DFT results

hybrid DFT (HSE06) run on ScPtZn (No. 63) finished: electronic DOS in a window of about ±0.4 eV centered on the Fermi energy = 0.381 states/eV per atom
hybrid DFT (HSE06) run on Ti4TaRu (C2/m), Zr substituting for Ti (next to 1 Ru), 1 in 24 finished: energy of substitution = 0.61 eV
rVV10 run on Hf4SnS3Se7 (P3m1) finished: calculated max. energy gap near EF = 0.214 eV, calculated HOMO-LUMO gap = 0.214 eV
DFT (r2SCAN) run on WAl5 (No. 182), substitutional Fe on the Al site (Fe_Al) (site 2 of 3), 1 in 40 (remark: doubtful) finished: M_tot per cell = 3.078 Bohr magnetons
SevenNet-0 (machine-learned potential) run on V3W3N4 (No. 99), neutral vanadium-site vacancy (v_V) (site 2 of 3), 40-atom cell, from the pure elements finished: defect formation enthalpy ΔHf = 2.67 eV
HISS run on ScPd5Zn4 (P4/mmm), (101) surface, 9.3 Å film (remark: doubtful) finished: electronic DOS in a window of about ±0.2 eV centered on the Fermi energy = 0.280 states/eV per atom
DFT (PBEsol) run on Ca2Al3 (No. 43), (100) face, 7.6 Å film finished: electronic DOS in a window of about ±0.2 eV centered on the Fermi energy = 0.715 states/eV per atom
DFT (PBEsol) run on Ti4Mo (No. 87), (100) face, 10.7 Å film finished: electronic DOS in a window of about ±0.2 eV centered on the Fermi energy = 1.550 states/eV per atom
DFT (r2SCAN) run on Ca2SnSiO6 (No. 12) finished: θD from elastic constants = 678.2 K
DFT (PBEsol) run on YAgSn2S4 (P2/m) finished: atomic volume = 22.2 A^3/atom
PET-OMat-S (machine-learned potential) run on SrCa3Pt2Cu2Al8 (Cm) finished: polycrystalline transverse sound velocity = 2.772 km/s, θD from elastic constants = 335.2 K
DFT (PBEsol) run on La2Zn3GaGe4 (P-4m2) finished: electronic DOS in a window of about ±0.4 eV centered on the Fermi energy = 0.350 states/eV per atom